DFT results

crystal & symmetry & case & theory & remark & result \\
\hline
SrCr2C2 (strontium chromium carbide) & No. 139 & (001)-plane biaxial strain: -1% & PBEsol+DMFT & - & max. long-lived d moment (PM state) 0.570 μ_B; largest instantaneous d-shell moment m_inst 1.956 μ_B; quasiparticle mass enhancement 1.494 \\
Sc2In2Y3N7 (scandium indium yttrium nitride) & No. 160 & - & revPBE0 & - & theoretical smallest valence-to-conduction band gap at the same k-point 3.130 eV \\
ordered Sr0.5Ca0.5Ag & No. 123 & - & DFT-PBEsol & - & E_f -0.26 eV per atom \\
half-Heusler NbIrGe & F-43m & -1.5% uniaxial strain along [111] & DFT-r2SCAN & - & theoretical VBM–CBM gap 0.82 eV \\
Pb3Sc4O9 (lead scandium oxide) & No. 148 & - & M06-SX & - & theoretical VBM–CBM gap 3.57 eV \\
ordered In0.5Ga0.5S0.5Te0.5 & No. 164 & - & rVV10 & - & Hill shear modulus 13.33 GPa; isotropic Young's modulus in the Voigt–Reuss–Hill (VRH) scheme 34.53 GPa; elastic modulus C11 55.63 GPa; elastic modulus C12 22.34 GPa; elastic modulus C13 15.84 GPa; elastic modulus C33 38.93 GPa \\
Cu2SiS3 & Cmc21 & +2.25% biaxial strain in the (010) plane & DFT-PBEsol & doubtful & εs 11.2 \\
Nb2CN & No. 194 & - & DFT-r2SCAN & - & theoretical VBM–CBM gap 0.00 eV \\
ordered W0.75Mo0.25Ta2 & No. 71 & - & rev-vdW-DF2 & doubtful: it includes the strain energy of another functional's geometry & E_f -0.08 eV per atom \\
ordered BeSe0.75S0.25 & No. 38 & - & r2SCAN+D3(BJ) & - & theoretical VBM–CBM gap 3.14 eV \\
intermetallic MgTiZnGa & No. 47 & - & DFT-PBEsol & - & lowest ω_opt(Γ) (< 0 if imaginary) 129.0 1/cm; EPC constant λ 0.179; electron mean free path (EMFP) at 300 K 11.66 nm \\
rocksaline MoMgN2 & - & - & TPSSh & - & theoretical VBM–CBM gap 1.21 eV \\